| compound | symmetry | system | method | remark | result |
|---|---|---|---|---|---|
| alpha-quartz SiO2 | - | substitutional carbon on the oxygen site adjacent to substitutional carbon on the silicon site, charge 0, C1 symmetry, local vibrational mode: the 3rd highest of 3, in a phonon gap | r²SCAN | - | mode kinetic energy fraction on O at 1.34 Å from the defect's C 0.05; fractional contribution to the mode kinetic energy from a Si neighbour 1.89 Å away from the C of the defect 0.02; angle of the motion from the c axis (for the defect's C nearest to C) 85 degrees |
| bare Cu(111) | - | C atom (bonded to 3 H and C) of intact adsorbed BuNH2, coverage 1.14 per nm² | RPBE ΔSCF on r2SCAN+rVV10 geometries | not checked against measurements; the hole is probably overscreened in this small cell | core-level C 1s binding-energy shift (relative to C bonded to 3 H and C in gaseous BuNH2, after adding the adsorbate-free surface's work function) -0.90 eV |
| Ga1 In1 O4 Zn1 | P2/m | substitutional aluminum on the zinc site adjacent to an indium monovacancy, Ga and Zn ordered in rows, charge -1, spin 1/2, on the In site with 6 O at a mean 2.19 Å, about Cs symmetry, nucleus: O with 1 Zn at 2.02 Å and 2 In at 2.22 to 2.23 Å, with the most spin | HSE | - | p contribution to the site's PAW-sphere spin magnetisation 0.725 electrons |
| an extra Cl atom in amorphous Ti35Si22N43 | - | mean over cells | r2SCAN on a learned potential's geometries | a learned potential made the glass; too high, as those sites weren't relaxed in DFT | median energy of its other sites above the most stable 3.37 eV |
| I3 Rh1 | C2/m | - | rev-vdW-DF2 | not checked against measurements | ΔGf(200 °C) from Rh(s) and I2(g, 1 bar), harmonic approximation -0.247 eV atom⁻¹; ΔGf(300 °C) from Rh(s) and I2(g, 1 bar), harmonic approximation -0.185 eV atom⁻¹; ΔGf(400 °C) from Rh(s) and I2(g, 1 bar), harmonic approximation -0.124 eV atom⁻¹ |
| clean TiN(100) surface | - | reaction Ru(tmm)(CO)3 → Ru(tmm)(CO)2* + CO* (Ru(tmm)(CO)3 = tricarbonyl(trimethylenemethane)ruthenium) at a full inhibitor layer of 3-hexyne (bound by hexyne → C6H9* + ½ H2; 2.8 per nm²), A = 1.78 nm² per cell | r2SCAN+rVV10 | not checked against measurements; from a constrained structure, not a true saddle; its electronic state is in doubt | energy barrier with respect to the adsorbed state 1.66 eV |
| hydroxylated monoclinic HfO2(-111) surface (2.3 terminal OH/nm², 2.3 bridging OH/nm²) | - | Cl atom (in ClMoO2; bonded to Mo) of the adsorbed product of the step O-H* + MoO2Cl2 → O-MoO2Cl* + HCl, surface coverage 0.76 nm⁻² | PBEsol ΔSCF on r2SCAN+rVV10 geometries | its lab check passed, but had no case like this; the product may have lower forms | Cl 2p3/2 core-level binding energy (CLBE, from the surface's pre-adsorption vacuum level, aligned to one measured peak) 204.39 eV |
| gas-phase dissociative ionization e⁻ + AsMe2(iPr) → AsMe2⁺ + iPr + 2 e⁻ | - | - | ωB97M-V//ωB97X-D3(BJ) | not checked against measurements | thermodynamic threshold (T = 0 K) 10.29 eV |
| C_Si defect near the polar-face SiO2/4H-SiC interface | - | 3.2 Å into 4H-SiC from interface 1 (Si face, (0001), 4H-SiC/SiO2), site bonded to 4 C | HISS | one site in one model; the same calculation in HSE06 missed its lab check | defect effective U parameter centered on charge state 0 3.79 eV |
| gas-phase reaction SiF3(OMe) → SiHF3 + HCHO | - | - | ωB97M(2)//PBE0-D3(BJ) | not checked against measurements | reaction enthalpy at 298 K 195.2 kJ/mol |
| the reaction SiHOH* → OH* + SiH* on Mo(110) | - | - | non-spin-polarized r2SCAN+rVV10//rev-vdW-DF2 | the same calculation in rev-vdW-DF2 missed its lab check; these minima needn't be the lowest | forward reaction barrier relative to the local minimum directly before the TS 0.260 eV; activation energy for the back reaction from the local minimum just after the saddle point 0.897 eV |
| a-Ta2O5 slab with 4.7 surface OH per nm² | - | reaction O-H* + Mo(cht)(CO)3 → O-Mo(CO)3(cht·H)* (Mo(cht)(CO)3 = tricarbonyl(cycloheptatriene)molybdenum), in-plane cell area 1.27 nm², pressure of the gas 10 Pa | transition-state theory on HSE06-D3(BJ)//r2SCAN+rVV10 | r2SCAN+rVV10 missed its lab check on sticking probabilities; one patch of a glass that a learned potential made; the saddle may be that of another motion; the slab has a lower form; with estimated vibrations | Arrhenius activation energy of the reaction from the adsorbed state at 250 °C 1.45 eV; log10 of the forward rate constant from the adsorbed state (s⁻¹) at 250 °C -1.2; log10(k_rev/s⁻¹) at 250 °C 5.1; log10(r_fwd / s⁻¹) per site at 250 °C, reverse reaction neglected -1.5 |
| amorphous In-Ga-O with In:Ga = 1:2 | - | Ga atom (bonded to 5 O; 2.41 Å from the defect) at interstitial H (charge +1; as a hydroxyl; nearest metals Ga at 2.4 Å, Ga at 2.5 Å, In at 2.6 Å, In at 2.9 Å and In at 3.1 Å) | LAK on r2SCAN geometries | such values missed their lab check; a learned potential made the glass | gallium-71 quadrupolar coupling C_Q 9.7 MHz |
| amorphous In-Ga-Zn oxide (In:Ga:Zn = 5:1:3) | - | O atom (bonded to 2 In and 1 Zn; to 3 In and 1 Zn without the defect; 2.45 Å from the defect) at interstitial H (charge -1; as H on metal; nearest metals Zn at 1.7 Å, In at 1.7 Å, Zn at 2.5 Å, In at 3.1 Å and In at 3.3 Å) | r²SCAN | such values missed their lab check; a learned potential made the glass; usually not the lowest form at this charge; the sign means little, as η is near 1 | C_Q(¹⁷O) 3.38 MHz; EFG asymmetry parameter η 0.98 |
| N1 Zr1 | Fm-3m | substitutional copper on the nitrogen site, chemical potentials bounded by the elemental phases or spontaneous vacancy formation, competing compounds not considered | optB86b-vdW on r2SCAN geometries | not checked against measurements | Cu impurity formation energy in the Zr-rich limit, referenced to bulk Cu 2.29 eV; Cu impurity formation energy in the N-rich limit, referenced to bulk Cu 5.11 eV |
| 2H-WSe2 | - | substitutional hafnium on the tungsten site | r2SCAN+rVV10 with HSE06 band edges | - | lowest value of q among the stable charge states -2 e |
| In-doped tetragonal (P42/nmc) Hf0.5Zr0.5O2 with In on 12.5% of cation sites and compensating vacancies on 3.12% of O sites | - | 0 GPa, Hf14Zr14In4O62 quasirandom supercell, single configuration | r2SCAN+rVV10 | - | effective coordination number (ECN) of In 6.1; mean bond length of indium atoms 2.189 Å; effective coordination number (ECN) of Hf 6.6; mean bond length of hafnium atoms 2.140 Å; effective coordination number (ECN) of Zr 6.7; mean bond length of zirconium atoms 2.153 Å |
| amorphous Si3N4 with 4.3 NH2 and 4.3 NH per nm² | - | C atom (bonded to 3 H and N; C-N 1.46 Å) of intact adsorbed Hf(NMe2)4, coverage 0.86 per nm² | r2SCAN ΔSCF on r2SCAN+rVV10 geometries | not checked against measurements; one small patch, and a learned potential made the glass; the surface is metastable, as it has a lower form; a bond of the surface opens | C 1s binding energy shift relative to C bonded to 3 H and one N in gas-phase TDMAH -1.73 eV; initial-state C 1s CLS vs C bonded to 3 H and N in Hf(NMe2)4(g) -0.64 eV; C 1s final-state shift referenced to C bonded to 3 H and N in gaseous TDMAHf -1.09 eV |
| alpha-Al2O3 | - | substitutional zirconium on the aluminum site adjacent to hydrogen at an interstitial site, charge -1, C3 symmetry, local vibrational mode: the 2nd highest of 2, 2-fold degenerate | RPBE at r2SCAN's lattice | - | harmonic frequency ω 1158 cm⁻¹ |
| gaseous Nb(NtBu)(OH)⁺ | - | doublet, cation of: (tert-butylimido)(hydroxo)niobium | ωB97X-D3(BJ) | - | Nb Hirshfeld charge 1.08 e; net Hirshfeld charge on the t-butylimido ligand 0.00 e; Hirshfeld partial charge of the OH fragment -0.08 e; Hirshfeld spin on Nb 1.02; Hirshfeld spin population summed over the atoms of the tert-butylimido (NtBu) ligand -0.03; Hirshfeld spin density on the hydroxide ligand 0.01 |
| clean W(110) | - | reaction Mo(PhEt)2 → C16H19Mo* + H* (by C-H scission; Mo(PhEt)2 = bis(ethylbenzene)molybdenum), A = 1.13 nm² per cell | r2SCAN+rVV10 | crowded by its periodic images | C–H separation at the saddle point for the bond that breaks 1.36 Å; lower bound on the imaginary frequency of the transition state 387 cm⁻¹; ZPE(TS) − ZPE(separated reactants) -0.41 eV |
| Ge | Fd-3m | substitutional Bi on the Ge site at the (111) intrinsic stacking fault, charge state 0, carrier included as in heavily doped material, relative to the bulk site | HSE06 on r2SCAN geometries (VASP) | not checked against measurements; the cell has little or no gap | relative energy of the site with local hexagonal stacking at a distance of 0.4 Å from the middle of the fault -0.106 eV; relative energy of the site with local hexagonal stacking at a distance of 2.9 Å from the middle of the fault -0.058 eV |
| In2O3 with an amorphous structure | - | O atom (bonded to 4 In at 2.12 to 2.22 Å) (the lower in coupling of 2 such), defect-free, melt-quenched sample 3 | LAK on r2SCAN geometries | such values missed their lab check; a learned potential made the glass | C_Q(¹⁷O) -2.38 MHz |
| amorphous mixed oxide of indium, gallium and zinc in the atomic proportions 3:1:1 | - | In atom (bonded to 6 O; 3.59 Å from the defect) at interstitial H (charge -1; as a hydroxyl; nearest metals Ga at 2.4 Å, Zn at 2.7 Å, Ga at 2.8 Å, Zn at 2.8 Å and Zn at 3.0 Å) | r²SCAN | not checked against measurements; a learned potential made the glass; it may ionize in a larger cell; metals trap two of the electrons, and in HSE06 such forms are almost never as stable as charge +1; includes a lasting rearrangement of the glass; without the cell's charged background, about 0.2 eV higher per unit of positive charge; with the core hole its sign may differ | initial-state ΔBE(In 1s) vs. the In mean in the defect-free film 0.61 eV; initial-state ΔBE(In 1s) vs. the same atom without the defect 0.01 eV |
| Zn substituting for Si at the (011) twin boundary in C54 TiSi2 | - | 0.88 solutes/nm², a < b < c setting | LAK + Landauer transport | the same calculation in r2SCAN missed its lab check on pure metals' clean boundaries; may not be converged | impurity-induced excess boundary resistance (resistance × area) 0.139 fΩ m²; AR 0.953 fΩ m²; mean electron reflectivity 37.0 %; Landauer conductance per unit cross-sectional area 0.3878 ×10¹⁵ S/m² |
| monoclinic HfO2 (space group P21/c) with 6.25% Si on the cation sublattice, the dopants stacked plane by plane in adjacent cation planes perpendicular to the c axis of the polar phase | - | unstrained Hf30Si2O64 supercell | HSE06 on r2SCAN+rVV10 geometries | not checked against measurements | relative energy with respect to the ferroelectric Pca2_1 phase -49.7 meV per formula unit |
| amorphous mixed oxide of indium, gallium and zinc in the atomic proportions 1:3:2 | - | O atom (bonded to 2 In, 1 Ga and 1 Zn; 3.29 Å from the defect) at an O vacancy holding one H (charge -1; as H on metal; the missing O was bonded to 2 In, 1 Ga and 1 Zn; nearest metals Ga at 1.8 Å, In at 1.9 Å, Zn at 2.6 Å, In at 3.0 Å and Ga at 3.6 Å) | LAK on r2SCAN geometries | such values missed their lab check; a learned potential made the glass; it may ionize in a larger cell; metals trap two of the electrons, and in HSE06 such forms are almost never as stable as charge +1 | C_Q(¹⁷O) -2.95 MHz |
| gas-phase ion-pair formation e⁻ + InMe2(PH3) → InMe2⁻ + PH3⁺ + e⁻ | - | - | ωB97M-V//ωB97X-D3(BJ) | not checked against measurements | thermodynamic threshold (T = 0 K) 8.82 eV |
| the gas-phase dissociative electron attachment e⁻ + GaMe2(SH) → GaMe(SH) + CH3⁻ | - | - | r2SCAN-D4//ωB97X-D3(BJ) | not checked against measurements | thermodynamic threshold (T = 0 K) 3.06 eV |
| elementary step CH3C(CH2)CH3* + * → CH3C(CH2)CH2* + H* on Ru(10-11) | - | - | rev-vdW-DF2 | - | length of the breaking C-H bond in the transition state 1.45 Å; imaginary frequency of the transition state (magnitude, rigid slab) 588 cm⁻¹; net QTAIM charge on the adsorbate in the transition state -0.30 e; ZPE correction to Ea,fwd -0.11 eV |
| Si-I | - | aluminum at a substitutional site adjacent to cobalt at an interstitial site, charge 0, spin 1, about C3v symmetry, nucleus: Co with 1 Al at 2.42 Å and 9 Si at 2.47 to 2.77 Å, part of the defect and with the most spin | HSE | transition-metal guests' couplings missed their lab check; the orbital term is left out, and may be large | smallest-magnitude principal value of the ⁵⁹Co hyperfine tensor -115 MHz; ⁵⁹Co principal hyperfine coupling constant (second largest in magnitude) -134 MHz; largest-magnitude principal value of the ⁵⁹Co hyperfine tensor -134 MHz; core-polarization contribution to the isotropic hyperfine coupling of ⁵⁹Co -228 MHz |
| Hf0.5Zr0.5O2 (polar orthorhombic, No. 29) doped with Lu and Nb on 12.5% and 12.5% of the cation sites respectively | - | cell and ions relaxed to zero stress, single Hf12Zr12Lu4Nb4O64 SQS cell, single-domain state, 1 along the long axis, 3 along P measured from the fluorite phase | HSE | not checked against measurements | piezoelectric stress coefficient e33 -1.59 C/m2; piezoelectric stress coefficient e31 -2.74 C/m2; piezoelectric stress coefficient e32 -1.92 C/m2; piezoelectric stress coefficient e15 -0.46 C/m2; piezoelectric stress coefficient e24 0.65 C/m2 |